Computed values

Crystal	Symmetry	System	Method	Defect formation enthalpy ΔH_f [eV]
trigonal Cd2Hg3ZnS6	P3m1	Cd_Zn^× center, 48-atom simulation cell, with respect to the elemental phases	r2SCAN meta-GGA	0.02
orthorhombic ZnP2O4H4	Pmma	V_Zn^× center, 44-atom simulation cell, with respect to the elemental phases	PET-OMat-S+D3(BJ) (machine-learned potential)	4.70
monoclinic TiSnPtS6	Cm	Ti_i^× center, 27-atom simulation cell, with respect to the elemental phases	r2SCAN+rVV10	-2.02
orthorhombic SrCaHf2O6	Imm2	O_i^× center, 30-atom simulation cell, with respect to the elemental phases	SevenNet-0 (machine-learned potential)	0.95